Relaxed structures from a DFT study of W substituting for Ru at the coincidence interface of RuAl(110) with Si-terminated 3C-SiC(111)

They can include metastable forms and reference structures, such as a clean host or a free molecule. Learned potentials proposed many of the starting structures, and made any amorphous part.

A slab (Al78C80Ru77Si80W, net moment 9.9 μB), relaxed in r2SCAN with the first 66 atoms held:
316
Lattice="-8.9482 8.4365 0 -5.9655 -12.6547 0 0 0 33.66" pbc="T T F"
Si -3.815 -3.89 14.043
Si -0.074 -0.059 14.044
Si -10.504 2.497 14.022
Si -5.266 -9.76 14.102
Si -7.515 -7.658 14.121
Si -4.512 -6.818 14.068
Si -9.772 -5.571 14.098
Si -6.78 -4.674 14.054
Si -11.979 -3.455 14.092
Si -9.026 -2.583 14.074
Si -6.049 -1.75 14.074
Si -3.044 -0.958 14.117
Si -11.249 -0.465 14.066
Si -8.294 0.38 14.081
Si -5.274 1.254 14.079
Si -2.323 2.077 14.072
Si -7.533 3.328 14.097
Si -4.564 4.195 14.066
Si -9.776 5.386 14.07
Si -6.815 6.277 14.053
C -4.012 -8.504 14.644
C -8.513 -4.281 14.636
C -10.742 -2.168 14.622
C -6.299 4.602 14.642
C -7.003 -9.369 14.675
C -9.242 -7.257 14.709
C -3.278 -5.556 14.661
C -11.516 -5.171 14.701
C -5.529 -3.414 14.696
C -2.553 -2.675 14.686
C -7.768 -1.312 14.749
C -4.812 -0.457 14.726
C -10.011 0.809 14.672
C -7.011 1.589 14.706
C -4.04 2.533 14.726
C -9.258 3.713 14.658
C -8.579 6.693 14.696
C -6.235 -6.356 14.803
C -13.73 -3.068 14.751
C -1.851 0.372 14.762
Ru -6.372 -0.106 16.366
Ru -6.388 -4.475 16.504
Ru -9.369 -4.341 16.546
Ru -3.488 -0.151 16.487
Ru -0.463 -0.214 16.475
Ru -9.481 -8.559 16.567
Ru -6.478 -8.618 16.611
Ru -12.351 -4.352 16.628
Ru -3.326 -4.41 16.563
Ru -9.439 -0.077 16.608
Al -11.008 1.851 16.601
Al -7.975 -6.51 16.725
Al -10.937 -6.439 16.668
Al -4.968 -2.362 16.663
Al -13.923 -2.303 16.742
Al -2.024 -2.256 16.685
Al -10.909 -2.214 16.676
Al -7.884 -2.237 16.699
Ru -12.575 -0.149 16.739
Al -7.847 1.945 16.654
Al -4.851 2.02 16.721
Ru -6.439 4.141 16.685
Al -7.944 6.161 16.658
Al -7.885 -10.7 16.758
Al -4.991 -6.472 16.762
Ru -9.382 3.953 16.754
W -6.241 -6.592 4.94
Si -5.389 -9.533 6.326
Si -9.771 -5.512 6.511
Si -6.798 -4.703 6.468
Si -3.844 -3.832 6.504
Si -9.022 -2.562 6.51
Si -6.066 -1.716 6.51
Si -3.097 -0.864 6.508
Si -11.305 -0.419 6.535
Si -0.13 -0.012 6.492
Si -8.302 0.397 6.51
Si -5.325 1.24 6.517
Si -2.339 2.094 6.544
Si -10.533 2.508 6.513
Si -7.565 3.347 6.509
Si -4.588 4.187 6.525
Si -9.807 5.463 6.505
Si -6.841 6.294 6.506
Si -7.593 -7.658 6.589
Si -4.532 -6.794 6.586
Si -12.064 -3.373 6.821
C -13.798 -2.909 7.002
C -9.318 -7.201 7.149
C -3.311 -5.508 7.132
C -11.537 -5.082 7.082
C -8.531 -4.257 7.115
C -5.574 -3.42 7.109
C -2.594 -2.564 7.108
C -10.776 -2.137 7.093
C -7.797 -1.297 7.129
C -4.825 -0.455 7.13
C -1.846 0.392 7.132
C -10.033 0.814 7.127
C -7.057 1.657 7.127
C -4.079 2.499 7.14
C -9.293 3.773 7.119
C -6.319 4.614 7.123
C -8.559 6.734 7.118
C -7.084 -9.317 7.198
C -4.054 -8.465 7.191
C -6.305 -6.382 7.198
Si -3.318 -5.521 9.035
Si -11.53 -5.095 9.049
Si -8.528 -4.26 9.03
Si -5.561 -3.418 9.018
Si -13.778 -2.96 9.01
Si -2.585 -2.569 9.018
Si -7.788 -1.3 9.031
Si -4.816 -0.456 9.032
Si -1.84 0.385 9.033
Si -10.035 0.814 9.031
Si -7.051 1.654 9.028
Si -4.069 2.499 9.045
Si -9.291 3.761 9.022
Si -6.315 4.603 9.027
Si -8.556 6.713 9.024
Si -7.06 -9.315 9.059
Si -4.064 -8.473 9.056
Si -9.294 -7.208 9.053
Si -6.3 -6.383 9.057
Si -10.771 -2.141 9.058
C -6.552 -11.012 9.649
C -11.034 -6.784 9.646
C -5.056 -5.109 9.643
C -13.273 -4.666 9.622
C -2.075 -4.258 9.639
C -10.268 -3.841 9.649
C -7.287 -2.996 9.648
C -4.316 -2.152 9.645
C -1.34 -1.308 9.649
C -9.523 -0.884 9.638
C -8.783 2.068 9.643
C -5.805 2.915 9.648
C -8.045 5.021 9.644
C -8.789 -8.895 9.68
C -5.799 -8.069 9.684
C -8.038 -5.952 9.662
C -12.509 -1.737 9.65
C -6.545 -0.037 9.656
C -3.567 0.801 9.662
C -11.765 1.227 9.656
Si -5.049 -5.113 11.538
Si -13.265 -4.678 11.538
Si -2.073 -4.266 11.536
Si -7.284 -2.998 11.549
Si -4.311 -2.157 11.548
Si -9.524 -0.886 11.546
Si -11.761 1.214 11.545
Si -8.776 2.059 11.543
Si -5.799 2.918 11.548
Si -8.045 5.005 11.547
Si -6.541 -11.007 11.553
Si -8.782 -8.889 11.575
Si -5.789 -8.07 11.577
Si -11.032 -6.791 11.554
Si -8.032 -5.957 11.565
Si -10.268 -3.844 11.569
Si -12.502 -1.74 11.56
Si -1.336 -1.32 11.554
Si -6.543 -0.034 11.558
Si -3.561 0.8 11.563
C -3.81 -3.849 12.146
C -11.251 -0.475 12.146
C -10.513 2.474 12.139
C -6.811 6.283 12.15
C -5.281 -9.774 12.181
C -7.515 -7.635 12.202
C -4.547 -6.798 12.17
C -9.773 -5.544 12.181
C -6.776 -4.696 12.161
C -12.011 -3.439 12.17
C -9.007 -2.577 12.164
C -6.039 -1.731 12.174
C -3.069 -0.899 12.198
C -0.092 -0.048 12.159
C -8.276 0.367 12.167
C -5.287 1.231 12.178
C -2.31 2.059 12.176
C -7.528 3.31 12.17
C -4.554 4.18 12.158
C -9.775 5.426 12.16
Ru -6.448 -10.721 18.744
Al -7.956 -8.583 18.707
Ru -12.399 -6.476 18.737
Ru -3.461 -6.505 18.741
Ru -9.439 -6.444 18.728
Al -13.897 -4.376 18.743
Al -7.913 -4.359 18.68
Al -4.937 -4.378 18.68
Ru -9.408 -2.261 18.696
Ru -6.422 -2.258 18.67
Ru -12.41 -2.235 18.726
Ru -3.475 -2.237 18.699
Al -10.874 -0.156 18.744
Al -4.963 -0.153 18.696
Al -1.942 -0.173 18.728
Al -7.912 -0.147 18.704
Ru -3.437 1.927 18.743
Ru -9.437 1.998 18.664
Ru -6.419 1.951 18.695
Al -4.899 4.069 18.748
Ru -9.423 6.152 18.678
Al -5.022 -8.594 18.826
Ru -6.464 -6.477 18.765
Al -10.938 -4.345 18.76
Al -10.989 4.079 18.791
Al -7.886 4.073 18.828
Ru -9.409 -8.588 20.841
Al -10.914 -6.474 20.842
Ru -12.411 -4.371 20.85
Ru -9.414 -4.359 20.837
Ru -6.439 -4.36 20.815
Ru -3.487 -4.37 20.843
Al -13.904 -2.257 20.85
Al -10.907 -2.252 20.827
Al -7.92 -2.254 20.817
Al -4.958 -2.256 20.828
Al -1.969 -2.265 20.822
Ru -6.437 -0.151 20.817
Ru -3.459 -0.159 20.833
Ru -0.474 -0.161 20.838
Ru -9.411 -0.14 20.822
Al -10.904 1.963 20.825
Al -7.934 1.963 20.809
Al -4.945 1.953 20.841
Ru -9.431 4.068 20.845
Al -7.933 6.168 20.829
Al -7.927 -10.713 20.862
Ru -6.474 -8.593 20.871
Al -7.941 -6.468 20.86
Al -4.964 -6.485 20.863
Ru -12.403 -0.144 20.858
Ru -6.417 4.06 20.855
Ru -3.451 -6.477 22.946
Al -13.901 -4.368 22.948
Al -10.912 -4.362 22.943
Al -7.919 -4.37 22.949
Ru -12.406 -2.257 22.948
Ru -9.416 -2.257 22.94
Ru -6.441 -2.255 22.949
Ru -3.462 -2.261 22.948
Al -10.903 -0.151 22.938
Al -4.95 -0.151 22.938
Al -1.97 -0.154 22.944
Al -7.929 -0.15 22.932
Ru -9.417 1.961 22.943
Al -10.918 4.068 22.941
Al -7.93 4.069 22.938
Ru -6.441 -10.701 22.968
Al -7.938 -8.584 22.98
Al -4.961 -8.582 22.96
Ru -12.41 -6.476 22.951
Ru -9.43 -6.473 22.953
Ru -6.446 -6.478 22.994
Al -4.966 -4.375 22.956
Ru -6.443 1.958 22.951
Ru -3.46 1.955 22.96
Al -4.941 4.068 22.953
Ru -9.425 6.175 22.951
Al -10.921 -6.479 25.047
Ru -12.404 -4.367 25.039
Ru -9.424 -4.372 25.034
Ru -3.453 -4.367 25.034
Al -10.911 -2.259 25.048
Ru -9.422 -0.15 25.034
Ru -6.446 -0.153 25.03
Ru -3.461 -0.151 25.045
Ru -12.401 -0.142 25.033
Ru -0.473 -0.147 25.037
Al -10.906 1.964 25.039
Ru -9.417 4.071 25.035
Ru -6.448 4.067 25.037
Al -7.946 -10.7 25.072
Ru -9.431 -8.585 25.051
Ru -6.442 -8.579 25.111
Al -7.954 -6.478 25.059
Al -4.93 -6.474 25.052
Ru -6.44 -4.373 25.102
Al -13.882 -2.26 25.061
Al -7.944 -2.256 25.053
Al -4.941 -2.254 25.06
Al -1.964 -2.255 25.058
Al -7.935 1.957 25.057
Al -4.956 1.956 25.063
Al -7.93 6.181 25.061
Ru -6.427 -10.67 27.149
Al -8.004 -8.646 27.126
Al -4.88 -8.617 27.114
Ru -9.463 -6.487 27.132
Ru -3.417 -6.468 27.123
Al -13.891 -4.363 27.123
Al -10.917 -4.357 27.119
Al -7.996 -4.34 27.113
Al -4.878 -4.311 27.113
Ru -6.453 -2.283 27.142
Al -10.908 -0.163 27.116
Al -7.939 -0.155 27.119
Al -4.978 -0.164 27.129
Al -1.944 -0.135 27.131
Ru -9.437 1.963 27.145
Al -4.969 4.029 27.126
Al -10.901 4.109 27.116
Al -7.934 4.069 27.12
Ru -12.396 -6.48 27.152
Ru -12.39 -2.27 27.157
Ru -9.434 -2.25 27.156
Ru -3.439 -2.224 27.158
Ru -6.463 1.946 27.154
Ru -3.483 1.925 27.166
Ru -9.406 6.19 27.153

A slab (Al78C80Ru77Si80W, net moment 8.5 μB), relaxed in r2SCAN with the first 66 atoms held:
316
Lattice="-8.9482 8.4365 0 -5.9655 -12.6547 0 0 0 33.66" pbc="T T F"
Si -3.815 -3.89 14.043
Si -0.074 -0.059 14.044
Si -10.504 2.497 14.022
Si -5.266 -9.76 14.102
Si -7.515 -7.658 14.121
Si -4.512 -6.818 14.068
Si -9.772 -5.571 14.098
Si -6.78 -4.674 14.054
Si -11.979 -3.455 14.092
Si -9.026 -2.583 14.074
Si -6.049 -1.75 14.074
Si -3.044 -0.958 14.117
Si -11.249 -0.465 14.066
Si -8.294 0.38 14.081
Si -5.274 1.254 14.079
Si -2.323 2.077 14.072
Si -7.533 3.328 14.097
Si -4.564 4.195 14.066
Si -9.776 5.386 14.07
Si -6.815 6.277 14.053
C -4.012 -8.504 14.644
C -8.513 -4.281 14.636
C -10.742 -2.168 14.622
C -6.299 4.602 14.642
C -7.003 -9.369 14.675
C -9.242 -7.257 14.709
C -3.278 -5.556 14.661
C -11.516 -5.171 14.701
C -5.529 -3.414 14.696
C -2.553 -2.675 14.686
C -7.768 -1.312 14.749
C -4.812 -0.457 14.726
C -10.011 0.809 14.672
C -7.011 1.589 14.706
C -4.04 2.533 14.726
C -9.258 3.713 14.658
C -8.579 6.693 14.696
C -6.235 -6.356 14.803
C -13.73 -3.068 14.751
C -1.851 0.372 14.762
Ru -6.372 -0.106 16.366
Ru -6.388 -4.475 16.504
Ru -9.369 -4.341 16.546
Ru -3.488 -0.151 16.487
Ru -0.463 -0.214 16.475
Ru -9.481 -8.559 16.567
Ru -6.478 -8.618 16.611
Ru -12.351 -4.352 16.628
Ru -3.326 -4.41 16.563
Ru -9.439 -0.077 16.608
Al -11.008 1.851 16.601
Al -7.975 -6.51 16.725
Al -10.937 -6.439 16.668
Al -4.968 -2.362 16.663
Al -13.923 -2.303 16.742
Al -2.024 -2.256 16.685
Al -10.909 -2.214 16.676
Al -7.884 -2.237 16.699
Ru -12.575 -0.149 16.739
Al -7.847 1.945 16.654
Al -4.851 2.02 16.721
Ru -6.439 4.141 16.685
Al -7.944 6.161 16.658
Al -7.885 -10.7 16.758
Al -4.991 -6.472 16.762
Ru -9.382 3.953 16.754
W -13.772 -2.992 4.84
Si -5.33 -9.732 6.53
Si -7.565 -7.611 6.529
Si -4.592 -6.773 6.525
Si -9.802 -5.499 6.53
Si -6.818 -4.665 6.533
Si -3.837 -3.816 6.514
Si -12.045 -3.393 6.538
Si -9.05 -2.555 6.527
Si -6.071 -1.707 6.52
Si -3.088 -0.868 6.526
Si -11.295 -0.455 6.518
Si -0.108 -0.017 6.539
Si -8.306 0.397 6.515
Si -5.323 1.245 6.521
Si -2.336 2.083 6.521
Si -10.546 2.506 6.508
Si -7.564 3.352 6.515
Si -4.574 4.198 6.524
Si -9.808 5.465 6.527
Si -6.821 6.319 6.525
C -7.059 -9.306 7.13
C -4.081 -8.468 7.121
C -9.297 -7.194 7.136
C -6.317 -6.358 7.143
C -3.333 -5.516 7.112
C -11.534 -5.084 7.139
C -8.549 -4.247 7.142
C -5.568 -3.403 7.129
C -2.589 -2.561 7.134
C -10.785 -2.144 7.132
C -7.801 -1.293 7.133
C -4.82 -0.449 7.13
C -1.84 0.389 7.137
C -10.044 0.81 7.116
C -7.057 1.659 7.126
C -4.069 2.503 7.132
C -9.298 3.768 7.119
C -6.313 4.617 7.117
C -8.556 6.721 7.133
C -13.774 -2.981 7.228
Si -7.052 -9.314 9.039
Si -4.071 -8.477 9.031
Si -9.292 -7.202 9.04
Si -6.309 -6.366 9.042
Si -3.326 -5.522 9.017
Si -11.531 -5.092 9.043
Si -8.543 -4.253 9.044
Si -5.56 -3.409 9.03
Si -2.583 -2.566 9.033
Si -10.78 -2.145 9.04
Si -7.794 -1.297 9.034
Si -4.815 -0.453 9.034
Si -1.834 0.389 9.043
Si -10.036 0.806 9.022
Si -7.051 1.654 9.028
Si -4.065 2.499 9.038
Si -9.292 3.758 9.022
Si -6.308 4.608 9.025
Si -8.549 6.713 9.04
Si -13.767 -2.985 9.072
C -5.057 -5.105 9.643
C -2.078 -4.262 9.639
C -9.528 -0.885 9.645
C -11.772 1.222 9.636
C -8.785 2.065 9.641
C -5.801 2.915 9.645
C -8.043 5.015 9.647
C -6.556 -11.005 9.67
C -8.781 -8.894 9.662
C -5.801 -8.061 9.663
C -11.029 -6.785 9.653
C -8.042 -5.947 9.667
C -13.267 -4.683 9.667
C -10.277 -3.837 9.669
C -7.289 -2.991 9.656
C -4.314 -2.146 9.657
C -12.51 -1.729 9.666
C -1.336 -1.307 9.663
C -6.545 -0.036 9.658
C -3.565 0.803 9.664
Si -5.049 -5.112 11.535
Si -2.075 -4.268 11.533
Si -9.524 -0.885 11.543
Si -11.763 1.21 11.534
Si -8.777 2.057 11.54
Si -5.797 2.918 11.545
Si -8.043 5.003 11.548
Si -6.548 -11.002 11.559
Si -8.779 -8.89 11.566
Si -5.79 -8.069 11.567
Si -11.029 -6.793 11.551
Si -8.034 -5.955 11.564
Si -13.262 -4.686 11.554
Si -10.273 -3.842 11.571
Si -7.286 -2.995 11.552
Si -4.311 -2.155 11.553
Si -12.5 -1.734 11.561
Si -1.333 -1.318 11.56
Si -6.544 -0.033 11.559
Si -3.561 0.802 11.564
C -3.81 -3.849 12.149
C -10.515 2.472 12.137
C -5.283 -9.77 12.185
C -7.514 -7.635 12.201
C -4.548 -6.798 12.167
C -9.774 -5.543 12.188
C -6.776 -4.695 12.163
C -12.014 -3.436 12.182
C -9.008 -2.576 12.171
C -6.04 -1.729 12.18
C -3.069 -0.897 12.204
C -11.25 -0.471 12.153
C -0.093 -0.045 12.169
C -8.276 0.367 12.171
C -5.287 1.231 12.18
C -2.315 2.061 12.183
C -7.527 3.307 12.172
C -4.55 4.178 12.159
C -9.775 5.423 12.163
C -6.808 6.276 12.162
Ru -6.448 -10.721 18.744
Al -7.956 -8.584 18.707
Ru -12.399 -6.477 18.735
Ru -3.461 -6.506 18.74
Ru -9.438 -6.444 18.728
Al -13.896 -4.376 18.743
Al -7.912 -4.36 18.68
Al -4.937 -4.379 18.68
Ru -9.408 -2.263 18.696
Ru -6.422 -2.259 18.67
Ru -12.41 -2.235 18.726
Ru -3.475 -2.237 18.699
Al -10.873 -0.156 18.745
Al -4.964 -0.154 18.696
Al -1.942 -0.173 18.729
Al -7.912 -0.148 18.704
Ru -6.418 1.95 18.694
Ru -3.437 1.926 18.743
Ru -9.437 1.998 18.662
Al -4.898 4.068 18.749
Ru -9.423 6.151 18.677
Al -5.022 -8.595 18.826
Ru -6.463 -6.478 18.766
Al -10.938 -4.346 18.76
Al -10.99 4.078 18.791
Al -7.886 4.072 18.829
Ru -9.409 -8.589 20.841
Al -10.914 -6.475 20.842
Ru -12.411 -4.372 20.849
Ru -9.414 -4.36 20.837
Ru -6.439 -4.362 20.816
Ru -3.487 -4.371 20.843
Al -13.904 -2.258 20.85
Al -10.907 -2.254 20.827
Al -7.92 -2.255 20.817
Al -4.958 -2.257 20.828
Al -1.968 -2.267 20.822
Ru -6.437 -0.152 20.817
Ru -3.459 -0.16 20.833
Ru -0.473 -0.162 20.838
Ru -9.411 -0.141 20.822
Al -10.904 1.962 20.825
Al -7.934 1.962 20.809
Al -4.945 1.952 20.841
Ru -9.432 4.067 20.845
Al -7.933 6.167 20.828
Al -7.927 -10.714 20.862
Ru -6.474 -8.595 20.871
Al -7.94 -6.469 20.86
Al -4.964 -6.486 20.863
Ru -12.403 -0.145 20.858
Ru -6.416 4.059 20.855
Ru -3.451 -6.479 22.946
Al -13.901 -4.37 22.948
Al -10.912 -4.364 22.943
Al -7.919 -4.372 22.949
Ru -12.406 -2.258 22.948
Ru -9.416 -2.259 22.94
Ru -6.441 -2.257 22.949
Ru -3.462 -2.263 22.948
Al -10.903 -0.152 22.938
Al -7.928 -0.152 22.932
Al -4.95 -0.153 22.938
Al -1.97 -0.155 22.944
Ru -9.417 1.959 22.943
Al -10.918 4.066 22.941
Al -7.93 4.067 22.937
Ru -6.441 -10.703 22.968
Al -7.937 -8.585 22.98
Al -4.961 -8.583 22.961
Ru -12.41 -6.478 22.951
Ru -9.43 -6.475 22.953
Ru -6.446 -6.48 22.994
Al -4.966 -4.377 22.956
Ru -6.443 1.956 22.95
Ru -3.459 1.953 22.96
Al -4.941 4.066 22.953
Ru -9.425 6.173 22.951
Al -10.921 -6.481 25.047
Ru -12.404 -4.369 25.039
Ru -9.424 -4.374 25.034
Ru -3.452 -4.37 25.034
Al -10.911 -2.261 25.048
Ru -9.422 -0.153 25.034
Ru -6.446 -0.156 25.03
Ru -3.461 -0.154 25.045
Ru -12.401 -0.145 25.033
Ru -0.473 -0.149 25.037
Al -10.906 1.961 25.039
Ru -9.417 4.069 25.035
Ru -6.448 4.065 25.037
Al -7.945 -10.702 25.072
Ru -9.431 -8.588 25.051
Ru -6.442 -8.582 25.111
Al -7.954 -6.48 25.059
Al -4.929 -6.477 25.052
Ru -6.44 -4.376 25.102
Al -13.882 -2.263 25.061
Al -7.944 -2.259 25.053
Al -4.941 -2.257 25.06
Al -1.964 -2.258 25.058
Al -7.935 1.955 25.057
Al -4.956 1.953 25.063
Al -7.93 6.179 25.061
Ru -6.427 -10.673 27.149
Al -8.004 -8.649 27.126
Al -4.88 -8.62 27.114
Ru -9.463 -6.489 27.132
Ru -3.416 -6.47 27.123
Al -13.891 -4.366 27.123
Al -10.917 -4.359 27.119
Al -7.996 -4.342 27.113
Al -4.878 -4.314 27.113
Ru -6.452 -2.286 27.142
Al -10.908 -0.166 27.116
Al -7.939 -0.158 27.119
Al -4.978 -0.166 27.129
Al -1.943 -0.137 27.131
Ru -9.437 1.961 27.145
Al -4.969 4.027 27.125
Al -10.9 4.106 27.116
Al -7.934 4.067 27.12
Ru -12.396 -6.482 27.152
Ru -12.39 -2.272 27.156
Ru -9.434 -2.253 27.156
Ru -3.439 -2.227 27.158
Ru -6.463 1.943 27.154
Ru -3.482 1.922 27.166
Ru -9.406 6.188 27.153
